Simulation summary

rev-vdW-DF2 predicts that the band of the O-H stretch of hydrogen-bonded OH bonded to Si (the highest in wavenumber of 3 such; one mode per cell) at the reacting site after the step O-H* + Si(nPr)(OMe)3 → O-Si(nPr)(OMe)2* + MeOH on α-cristobalite SiO2(101) slab bearing 4.9 single silanols (≡Si-OH) per square nanometer of surface (slab model with a cell area of 1.6 nm²) (remark: such values missed their lab check in r2SCAN+rVV10; the product may have lower forms) has an ω_harm of 3460 cm^-1.
rev-vdW-DF2 predicts that the band of the antisymmetric Si-H stretch of SiH2 bonded to C and Ge (one mode per cell) at the reacting site after the step SiH3CH3(g) → SiH2CH3* + H* (at neighbouring atoms of two dimers in one row (bare Ge and bare Ge)) on clean 2×1-reconstructed Si(001) surface (slab model with a cell area of 2.4 nm²) (remark: the product may have lower forms) has an ω_harm of 2146 cm^-1.
r2SCAN predicts that a boron-for-silicon substitution in 4H-SiC (4H polytype, charge -1, C3v symmetry, local vibrational mode: the highest of 3, mostly of atoms other than the defect's B, in a phonon gap) (remark: its lab check passed, but had no case like this) has a harmonic vibrational wavenumber of 718 cm^-1.
rev-vdW-DF2 gives the band of the symmetric N-C stretch of CH3 bonded to N (mixed with the rock of CH3 bonded to N; one mode per cell) at the reacting site after the step SiMe3(NMe2) → SiMe3* + NMe2* on m-HfO2(-111) surface without adsorbates (slab model with a cell area of 1.3 nm²) (remark: such values missed their lab check in r2SCAN+rVV10; the product may have lower forms) an ω_harm of 857 cm^-1.
ωB97X-D3(BJ) predicts that gaseous Rh(OH)⁻ (doublet, anion of: hydroxorhodium) (remark: a ground state's spin is unsure) has a harmonic vibrational wavenumber (mode 1 of 3, in increasing order) of 446 cm^-1, a harmonic vibrational wavenumber (mode 2 of 3, in increasing order) of 729 cm^-1 and a harmonic vibrational wavenumber (mode 3 of 3, in increasing order) of 3841 cm^-1.
r²SCAN+rVV10 gives the band of the Si-N stretch of NH2 bonded to Si (mixed with the motion of the slab's own bonds; bend of NH bonded to two Si; one mode per cell) at the reacting site after the step N-HfCl3* + NH3 → N-HfCl2(NH2)* + HCl (earlier: HfCl4 binds at N-H and loses Cl as HCl) on (0001)-oriented β-Si3N4 with 6.0 NH2 and 6.0 NH surface species per nm² (slab model with a cell area of 1.5 nm²) (remark: such values missed their lab check in r2SCAN+rVV10; the product may have lower forms) an ω_harm of 805 cm^-1.